Hf5AlRh4 [P4/mmm], at 1.5 GPa / DFT (r2SCAN) / volume change -1.010 %
Mo3Si4C7 [R3m], at 2.5 GPa / DFT (r2SCAN) / volume change -1.079 %
rhombohedral Zn₃Pb₄Se₇ [R3m, No. 160], at 2 GPa / DFT (PBEsol) / volume change -2.961 %
CrGeAl2 [I4/mmm], at 10 GPa / DFT (PBEsol) / volume change -7.459 %